DFT results

With GGA-PBEsol, we obtain for tetragonal TiSiC2 (space group P-4m2) (under 15 GPa) a lowest zone-centre optic mode frequency (negative when imaginary) of 245.8 cm^-1.
Calculations on hexagonal Zr2Hf (space group P6/mmm) (biaxial ε∥ = -1%, (0001) plane) with HSE03 (remark: without LO-TO splitting) yield a highest phonon wavenumber at q = 0 (without LO–TO splitting) of 160 cm^-1.
With PET-OMat-S (machine-learned potential), we obtain for rhombohedral YTlTe2 (space group R3m) a modulus of rigidity (Hill average) of 14.66 GPa, a VRH Young's modulus of 37.74 GPa, an elastic constant C11 of 47.46 GPa, an elastic constant C12 of 18.52 GPa, an elastic constant C13 of 20.84 GPa and an elastic constant C33 of 51.40 GPa.
With HSE, we obtain for VMoGe4 (space group C2/m) a mean density of states in a window of roughly ±0.4 eV centred on EF of 0.301 states/eV per atom and a highest zone-center phonon frequency of the computed cell of 292.9 cm^-1.
Calculations on orthorhombic ZnHgS2 (space group Pmc21) with DFT-LDA yield a calculated E_gap of 0.5 eV.
With HSE06+D3, we obtain for monoclinic Al2Au2Se3S (space group Pm) a mean atomic volume of 25 Å3/atom.
Calculations on CoPt2Ni (space group P2/m) (+1.2% biaxial strain in the (001) plane) with HSE (remark: without LO-TO splitting) yield a highest phonon wavenumber at q = 0 (without LO–TO splitting) of 236 cm^-1.
Calculations on Zn2Ge2P2SbAs (space group P1) with GGA-PBEsol yield a mean atomic volume of 22 Å3/atom.
With HSE06+BSE, we obtain for monoclinic NbTaSr2F14 (space group Pm) (biaxially strained by +1.5% in the (001) plane, cell otherwise fixed) an Eb^exc of the direct-exciton ground state of 3.131 eV, a spectral position of the lowest-energy bright exciton of 5.493 eV and a n(589 nm) with excitonic effects of 1.621.
With r2SCAN+D3(BJ), we obtain for tetragonal V2Te (space group P4/nmm) a lowest zone-centre optic mode frequency (negative when imaginary) of 24.07 cm^-1.
Calculations on rhombohedral Ag3Rb2FrAs2 (space group R-3m) (keeping the FrRb2Ag3Sb2 lattice) with HSE yield a calculated E_gap of 1.5 eV.
Measurements on NbSn2 (Fddd) find a band gap of 0 eV (a metal, no gap). With r2SCAN+rVV10+SOC, we obtain for NbSn2 (space group I4/mmm) a calculated E_gap of 0.0 eV.
Calculations on BAl4As4Sb (space group I-4m2) (+3% shear strain between [100] and [001]) with PET-OMAD-S+D3(BJ) (machine-learned potential) yield a ΔE vs. the undeformed cell of 2.732 meV/atom and a τ of 1.368 GPa.
Calculations on orthorhombic AlGa3Sb4 (space group Amm2) (ε = +2.4% along [001], all other strain components zero) with SOGGA (remark: doubtful: the gap is so narrow that the bands may be crossed or inverted) yield a calculated lowest direct band-gap energy E_dir of 0.085 eV.
Calculations on hexagonal GaNi6Nb (space group P-6m2) with SevenNet-l3i5 (machine-learned potential) yield an E_form of -0.3 eV/atom.
Calculations on tetragonal Ca4AsBiO (space group I4mm) (keeping the Ca4AsSbO lattice) with MS2 yield a calculated lowest direct band-gap energy E_dir of 1.430 eV.